{"compound": "Ga₃ZnPt₂", "space_group": "Pmc2₁", "method": "DFT-r2SCAN", "N_5d(E_F) of Pt in states/(eV·Pt atom)": 0.15, "N_3d(E_F) of Zn in states/(eV·Zn atom)": 0.005, "N_4s(E_F) of Ga in states/(eV·Ga atom)": 0.046, "N_4p(E_F) of Ga in states/(eV·Ga atom)": 0.16}
{"compound": "Ga₂Au₄ScCa", "space_group": "R3̄m", "method": "DFT-r2SCAN", "N_3d(E_F) of Ca in states/(eV·Ca atom)": 0.30, "N_3d(E_F) of Sc in states/(eV·Sc atom)": 0.78, "N_5d(E_F) of Au in states/(eV·Au atom)": 0.081, "N_4s(E_F) of Ga in states/(eV·Ga atom)": 0.073, "N_4p(E_F) of Ga in states/(eV·Ga atom)": 0.45}
{"compound": "AuPtY₂", "space_group": "Pmc2₁", "method": "DFT-r2SCAN", "N_4d(E_F) of Y in states/(eV·Y atom)": 0.74, "N_5d(E_F) of Pt in states/(eV·Pt atom)": 0.10, "N_5d(E_F) of Au in states/(eV·Au atom)": 0.045}
{"compound": "Co6Pt12Cu", "space_group": "R-3", "method": "DFT-r2SCAN", "N_3d(E_F) of Co in states/(eV·Co atom)": 0.91, "N_5d(E_F) of Pt in states/(eV·Pt atom)": 0.61, "N_3d(E_F) of Cu in states/(eV·Cu atom)": 0.22}
{"compound": "Ga₄Au₃Ca₂Ge", "space_group": "P4̄m2", "method": "DFT-r2SCAN", "N_3d(E_F) of Ca in states/(eV·Ca atom)": 0.33, "N_5d(E_F) of Au in states/(eV·Au atom)": 0.093, "N_4s(E_F) of Ga in states/(eV·Ga atom)": 0.057, "N_4p(E_F) of Ga in states/(eV·Ga atom)": 0.42, "N_4s(E_F) of Ge in states/(eV·Ge atom)": 0.073, "N_4p(E_F) of Ge in states/(eV·Ge atom)": 0.25}
{"compound": "UAsP", "space_group": "P4/nmm", "method": "DFT-r2SCAN", "N_6d(E_F) of U in states/(eV·U atom)": 0.067, "N_5f(E_F) of U in states/(eV·U atom)": 0.83, "N_4s(E_F) of As in states/(eV·As atom)": 0.025, "N_4p(E_F) of As in states/(eV·As atom)": 0.15, "N_3p(E_F) of P in states/(eV·P atom)": 0.054}
{"compound": "Ga₃Ir₂Y₂", "space_group": "C2/m", "method": "DFT-r2SCAN", "N_4d(E_F) of Y in states/(eV·Y atom)": 0.53, "N_5d(E_F) of Ir in states/(eV·Ir atom)": 0.31, "N_4s(E_F) of Ga in states/(eV·Ga atom)": 0.037, "N_4p(E_F) of Ga in states/(eV·Ga atom)": 0.33}
{"compound": "Hf₅Y", "space_group": "P6̄2m", "method": "DFT-r2SCAN", "N_4d(E_F) of Y in states/(eV·Y atom)": 0.36, "N_5d(E_F) of Hf in states/(eV·Hf atom)": 0.65}